Calculated properties

Q: What does r2SCAN shifted to the HSE06 gap + SOC give for Sr2Ca2Bi2Se in I4/mmm?
A: The long-wavelength limit of the optical refractive index n∞ is 3.32, the clamped-ion dielectric permittivity ε(∞) is 11.0, the real refractive index (589 nm) is 3.62, the Δn (long-wavelength limit) is 0.194, the birefringence at a wavelength of 589 nm is 0.194 and the threshold energy for direct absorption of 1 per micrometer is 0.75 eV.

Q: What does r2SCAN+U give for ZnCr2VO6 in P1?
A: The Zn-site Vzz is 6.57 ×10²¹ V/m², the asymmetry parameter of the electric field gradient at Zn is 0.05, the magnitude of CQ(Zn) is 19.4 MHz, the highest-frequency Zn NQR line is 5.81 MHz, the V-site Vzz is 8.71 ×10²¹ V/m² and the asymmetry parameter of the electric field gradient at V is 0.15.